Computed values

TiMoGe₂Si₂ (Amm2)
functional: GGA-PBEsol
remark: without LO-TO splitting
highest Γ-point phonon frequency: 339 1/cm

SrP (Immm), fixed SrAs cell
functional: PET-OMat-S (machine-learned potential)
remark: without LO-TO splitting
highest Γ-point phonon frequency: 378 1/cm

HgCdSe₂ (P3m1)
functional: GGA-PBEsol
remark: without LO-TO splitting
highest Γ-point phonon frequency: 185 1/cm

Rh₂ZnAl (P4/mmm)
functional: MACE-MPA-0 (machine-learned potential)
remark: without LO-TO splitting
highest Γ-point phonon frequency: 304 1/cm

Cd₂SnGeP₄ (I-4), biaxially strained by +3.6% in the (100) plane, cell otherwise fixed
functional: r²SCAN
remark: without LO-TO splitting
highest Γ-point phonon frequency: 329 1/cm

Y6Zn3AlGa2 (Immm), +3.6% uniaxial strain along [001], other dimensions held
functional: PET-OMat-S (machine-learned potential)
remark: without LO-TO splitting
highest Γ-point phonon frequency: 247 1/cm

Bi2Te3-type In₂Te₃, -2.4% strain applied along the [0001] axis
functional: r2SCAN+D3(BJ)
remark: without LO-TO splitting
highest Γ-point phonon frequency: 152 1/cm

Pt₅AlGe (P4/mmm)
functional: GGA-PBEsol
remark: without LO-TO splitting
highest Γ-point phonon frequency: 253 1/cm

Ti₃TaIn₂ (P4/mmm), under 2.5 GPa pressure
functional: HSE
remark: without LO-TO splitting
highest Γ-point phonon frequency: 262 1/cm

LaCoSi (I4₁md), fixed LaPdSi cell
functional: GGA-PBEsol
remark: without LO-TO splitting
highest Γ-point phonon frequency: 256 1/cm

CdZn4Te5 (P3m1), +2% biaxial strain in the (0001) plane
functional: GGA-PBEsol
remark: without LO-TO splitting
highest Γ-point phonon frequency: 195 1/cm

GaAl2As2Sb (I-4m2), at 6 GPa
functional: r²SCAN
remark: without LO-TO splitting
highest Γ-point phonon frequency: 402 1/cm

BeAgVO₄ (I-4)
functional: r²SCAN
remark: without LO-TO splitting
highest Γ-point phonon frequency: 902 1/cm

Mg₂GeSiAs₄ (I-4), fixed Mg₂SnSiAs₄ cell
functional: CAM-B3LYP
remark: without LO-TO splitting
highest Γ-point phonon frequency: 371 1/cm

Ta₂Mo₃IrAl₂ (P4mm)
functional: MACE-MPA-0 (machine-learned potential)
remark: without LO-TO splitting
highest Γ-point phonon frequency: 269 1/cm

MgIn₂Se₄ (I-42m), biaxially strained by +1.6% in the (110) plane, cell otherwise fixed
functional: WC
remark: without LO-TO splitting
highest Γ-point phonon frequency: 276 1/cm

SrGa₂P₂ (P6₃/mmc)
functional: optPBE-vdW
remark: without LO-TO splitting
highest Γ-point phonon frequency: 305 1/cm

Mg3BN3 (P4/mmm)
functional: GGA-PBEsol
remark: without LO-TO splitting
highest Γ-point phonon frequency: 1740 1/cm

RuSi₂ (I4/mcm), fixed CoSi₂ cell
functional: GGA-PBEsol
remark: without LO-TO splitting
highest Γ-point phonon frequency: 544 1/cm

Mg₂PSb₃ (Cmc2₁)
functional: r²SCAN
remark: without LO-TO splitting
highest Γ-point phonon frequency: 328 1/cm

Bi₂OS₂ (P4/nmm), biaxial ε_∥ = -1.5%, (110) plane
functional: rVV10
remark: without LO-TO splitting
highest Γ-point phonon frequency: 453 1/cm

HgZn₄Te₅ (R3m), under 1.5 GPa pressure
functional: GGA-PBEsol
remark: without LO-TO splitting
highest Γ-point phonon frequency: 202 1/cm

HfSn2O6 (P-31m)
functional: LDA
remark: without LO-TO splitting
highest Γ-point phonon frequency: 735 1/cm

Mn₂B (I4/mcm), under 8 GPa pressure
functional: GGA-PBEsol
remark: without LO-TO splitting
highest Γ-point phonon frequency: 660 1/cm